Calculated properties

DFT-r2SCAN gives a neutral missing Cd atom (VCd) in CsCd4As3 in P4/mmm, #123 (Cd-rich) a defect formation energy of 1.28 eV.
r²SCAN+rVV10 predicts that CaCu2Si2 in I4/mmm, #139 has an incompressibility of 104 GPa. Experiment gives it a bulk modulus of 93 GPa.
r²SCAN+rVV10 gives SrMg5Si2 in Immm, #71 an E_f of -0.23 eV atom⁻¹.
DFT-HSE06 gives zirconium tungstate (ZrW2O8) in C2/c, #15 a calculated E_gap of 5.02 eV. In experiments on ZrW2O8 (P213), the band gap is 4.0 eV (powder).
DFT-r2SCAN gives the Rb16MgHg7F32(2 0 1) surface in Pmmm, #47 an E_surf of 0.29 J m⁻².
DFT-r2SCAN predicts that the Cu2ZnSiSeS3(0 1 0) surface in P1, #1 has an E_surf of 0.49 J m⁻².
r²SCAN+rVV10 predicts that the Ca5Si2N6(1 1 -2) surface in C2/c, #15 has an ionization potential of 3.22 eV.
r²SCAN, from the Fermi surface gives LaCuAl3 in I4mm an average Drude plasma frequency of 4.31 eV.